Computed values

| crystal | system | theory | remark | bond distance of the new Mg-N bond in the product state [Å] |
|---|---|---|---|---|
| otherwise clean Al$_{0.25}$Ga$_{0.75}$N(10$\bar{1}$0) surface | reaction Mg(C5H5)2(g) + NH2* → NH(MgC5H5)* + C5H6(g) (exchange with a surface group; the two bonds swap partners) at a surface Ga atom, a neighbouring N bears H, 1.29 nm² cell | r²SCAN+rVV10 | one random arrangement of the alloy | 2.06 |
| otherwise hydrogen-covered AlN(0001) surface | reaction Mg(C5H5)2(g) + NH2* → NH(MgC5H5)* + C5H6(g) (exchange with a surface group; the two bonds swap partners) at a surface Al atom, H on three top atoms in four, a neighbouring Al bears H, 1.00 nm² cell | r²SCAN+rVV10 | the surface rearranged as it relaxed | 2.04 |